1. (CH4)8(CS2) [P1]: r2SCAN+rVV10 crystallographic density Dx 0.79 g/cm³, ΔE vs. competing phases 23 meV/atom, cohesive energy of the solid 3.71 eV per atom
2. arsenolite (As4O6) [Fd-3m]: DFT (r2SCAN) ion-clamped dielectric constant (r²SCAN) 3.22
3. KNa2Zr5Ni4Cu2Sn6 [P3m1]: r2SCAN+rVV10 formation energy -0.52 eV per atom
4. trigonal Zr₃PbB₅ [#164]: DFT (r2SCAN) crystallographic density Dx 7.64 g/cm³, cohesive energy of the solid 6.53 eV per atom, DOS(EF) 0.207 per eV per atom
5. rhombohedral BiSc₂SbO₆ [#146]: DFT (r2SCAN) formation energy -2.54 eV per atom
6. orthorhombic Mo₃NiPt₂ [#65], (131) slab: DFT (r2SCAN) work function Φ 5.01 eV
7. testibiopalladite (PdSbTe), (100) slab: RPBE RPBE adsorption energy of H 0.36 eV, RPBE adsorption energy of S 0.49 eV, difference in energy of adsorption (H minus S) at the GGA-RPBE level -0.13 eV
8. chalcopyrite BeSiAs₂: HSE06+D3 V/N 18.1 Å³ per atom
9. trigonal PtTiS₄ [#156], (112̄0) slab: r2SCAN+rVV10 surface energy per unit area 1.20 J/m²
10. trigonal Ti₅Ru₄ [#164]: DFT (r2SCAN) total magnetic moment per atom 0.00 μ_B/atom
11. NiCoTe2 [P-3m1], (01-12) surface: DFT (r2SCAN) surface energy per unit area 0.33 J/m²
12. tetragonal Sc₂RhAu₂ [#139], (001) slab: DFT (r2SCAN) adsorption energy of intact H₂O (r²SCAN) -0.24 eV